bare α-Al2O3(0001), reaction Al(hfac)2* + Hhfac(g) → Al(hfac)3* + H* (on O) at a top Al atom (originally bonded to 3 O), 1.37 nm² cell by r2SCAN+rVV10 (remark: not checked against measurements; a state may be metastable; crowded by its periodic images) -> reaction energy of the ligand uptake step -2.53 eV
α-AlF3(01-12) with a single AlF3 ad-unit, reaction AlCl* + F* + SiCl4(g) → AlCl2* + SiFCl3(g) at the added Al atom (originally bonded to 5 F), lateral cell area of 1.92 nm² by ωB97M-V//r2SCAN+rVV10 (remark: not checked against measurements; a state may be metastable) -> reaction energy of the ligand uptake step -0.11 eV
bare amorphous HfO2 surface, reaction Hf* + Htfac(g) → Hf(tfac)* + H* (on O) (tfac = trifluoroacetylacetonate) at a top Hf atom (originally bonded to 5 O), lateral cell area of 1.19 nm² by ωB97M-V//r2SCAN+rVV10 (remark: not checked against measurements; one patch of a glass that a learned potential made) -> reaction energy of the ligand uptake step -3.45 eV
ZrF4 (amorphous), reaction Zr* + F* + Hhfac(g) → Zr(hfac)* + HF(g) at a top Zr atom (originally bonded to 6 F), lateral cell area of 1.39 nm² by r2SCAN+rVV10 (remark: not checked against measurements; one site of one small amorphous model) -> reaction energy of the ligand uptake step -0.29 eV